MnP, thin film exposing the (100) face, thickness ~8 Å, B replacing the outermost P atoms / DFT (LDA) / average DOS within approximately ±0.2 eV of the Fermi level: 0.761 states/eV per atom / spin polarisation of the electronic states near the Fermi level: -31.84 % / maximum local spin moment: 2.088 μB
Co (space group Fm-3m), (110) surface, 9.8 Å film / MEAM (force field) / surface energy: 2.25 J/m^2; vs experimental value: Co (Fm-3m): mean surface energy = 1.95 J/m² (solid at melting point)
TaMo2 (space group Fmmm), (100) facet, 9.5-Å-thick slab / r²SCAN+SOC / electron work function: 3.90 eV
Cd2Zn4S3Se3 (space group Cm) / DFT-PBE / ΔHf: -0.70 eV atom⁻¹
TiNbCuAl5 (space group P4/mmm), Ta substituting for Nb, 1 in 4 / DFT-PBEsol / ΔE_sub: 0.33 eV
Si3C (space group P3m1), neutral point defect V_Si (site 8 of 9), periodic cell with 36 atoms / GFN1-xTB (tight binding) / average DOS within approximately ±0.4 eV of the Fermi level: 0.204 states/eV per atom
Hf3ZrO8 (space group Pmm2), neutral O vacancy (site 2 of 6), 24-atom cell / DFT-PBE / displacement d_max of the most displaced host atom: 0.111 angstrom
AlNi (space group P4/mmm) / DFT-r2SCAN (remark: doubtful: the cell and its end members may not have kept one structure) / ΔE_mix vs. Fm-3m Ni and Fm-3m Al: -695.1 meV per atom
ordered Ge0.5Si0.5S2 (space group I-4) / HSE06@PBE / calculated maximum bandgap in the neighbourhood of the Fermi energy: 3.418 eV / calculated HOMO-LUMO energy gap ΔEHL: 3.418 eV
ZnTe / MACE-MPA-0 (machine-learned potential) / Γ-point frequency of the computational cell's topmost phonon branch: 166.0 1/cm
Sn4HfGe3N8 (space group Pm) / PET-OMat-S (machine-learned potential) / shear modulus (VRH average): 51.19 GPa / polycrystalline Young's modulus (Hill): 129.0 GPa / Γ-point frequency of the computational cell's topmost phonon branch: 788.0 1/cm / enthalpy of mixing ΔH_mix from the Ima2 end members SnGeN2 and SnHfN2: 5.951 meV per atom / νH: 0.260 / longitudinal wave speed cL in a polycrystal: 4.831 km s⁻¹
YBr (space group P-3m1) / r²SCAN+D3(BJ) / volume: 30.6 Å^3/atom